Computed values

* Sn6Si3C (space group I-4m2), at 2 GPa: r2SCAN (remark: doubtful) D(E) averaged from about 0.2 eV below to about 0.2 eV above E$_F$ 0.172 states/eV per atom
* tetragonal Mo$_2$Al$_3$ (space group I4/mmm, #139), external pressure of 1.5 GPa: HSE06 D(E) averaged from about 0.2 eV below to about 0.2 eV above E$_F$ 0.307 states/eV per atom
* PtRu (space group R-3m): LDA D(E) averaged from about 0.2 eV below to about 0.2 eV above E$_F$ 1.423 states/eV per atom, ⟨v$_F$⟩ 4.326 10⁵ m/s, Voigt–Reuss–Hill shear modulus 165.5 GPa, VRH-averaged elastic modulus E 427.4 GPa, elastic stiffness coefficient c$_{11}$ 562.7 GPa, elastic stiffness coefficient c$_{12}$ 254.5 GPa
* hexagonal Sc$_3$CoAl (space group P6$_3$/mmc, #194), lattice fixed to that of Sc$_3$CoIn: mBEEF D(E) averaged from about 0.2 eV below to about 0.2 eV above E$_F$ 0.883 states/eV per atom
* InAg2Sn4 (space group C2/m): HSE06 D(E) averaged from about 0.2 eV below to about 0.2 eV above E$_F$ 0.411 states/eV per atom
* rhombohedral ZrCo$_5$Al$_2$ (space group R$\bar{3}$m, #166), lattice fixed to that of VCo$_5$Al$_2$: PBEsol (remark: doubtful) D(E) averaged from about 0.2 eV below to about 0.2 eV above E$_F$ 1.061 states/eV per atom, spin polarization near the Fermi level -41.56 %, maximum spin magnetic moment on a single atom 1.522 μ_B
* MnIrP (space group P-62m): optB88-vdW D(E) averaged from about 0.2 eV below to about 0.2 eV above E$_F$ 0.508 states/eV per atom, spin polarization near the Fermi level -66.76 %, maximum spin magnetic moment on a single atom 3.125 μ_B
* hexagonal Y$_3$Pd$_2$In$_3$ (space group P$\bar{6}$2m, #189), ε$_{biax}$ = -0.8% in the (0001) plane: HSEsol D(E) averaged from about 0.2 eV below to about 0.2 eV above E$_F$ 0.486 states/eV per atom, strain-induced change in total energy 0.979 meV/atom, mean in-plane normal stress in the tension-positive convention -1.117 GPa
* cubic NbRh$_2$Al (space group Fm$\bar{3}$m, #225): r2SCAN D(E) averaged from about 0.2 eV below to about 0.2 eV above E$_F$ 1.216 states/eV per atom, ⟨v$_F$⟩ 2.190 10⁵ m/s
* Pt6GaSn (space group Fm-3m): r2SCAN D(E) averaged from about 0.2 eV below to about 0.2 eV above E$_F$ 0.487 states/eV per atom
* hexagonal NbCoSn (space group P$\bar{6}$2m, #189): PBEsol (remark: doubtful: the average over energy may be far from the value at the Fermi level itself, and can even change the other way) D(E) averaged from about 0.2 eV below to about 0.2 eV above E$_F$ 0.914 states/eV per atom
* rhombohedral V$_4$TiC$_5$ (space group R$\bar{3}$m, #166): r2SCAN D(E) averaged from about 0.2 eV below to about 0.2 eV above E$_F$ 0.367 states/eV per atom
* monoclinic BaSbAs (space group P2$_1$/m, #11), uniaxial [001] strain of +1%, laterally clamped: PBEsol (remark: doubtful) D(E) averaged from about 0.2 eV below to about 0.2 eV above E$_F$ 0.320 states/eV per atom
* tetragonal AlFeNi$_2$C (space group P4/mmm, #123): optB86b-vdW D(E) averaged from about 0.2 eV below to about 0.2 eV above E$_F$ 0.507 states/eV per atom, spin polarization near the Fermi level 41.00 %, maximum spin magnetic moment on a single atom 1.086 μ_B
* monoclinic HfPdNi$_2$Si$_4$ (space group Pm, #6): MN15-L D(E) averaged from about 0.2 eV below to about 0.2 eV above E$_F$ 0.417 states/eV per atom
* monoclinic Sr$_3$Al$_2$Sn$_4$ (space group C2/m, #12): HISS D(E) averaged from about 0.2 eV below to about 0.2 eV above E$_F$ 0.045 states/eV per atom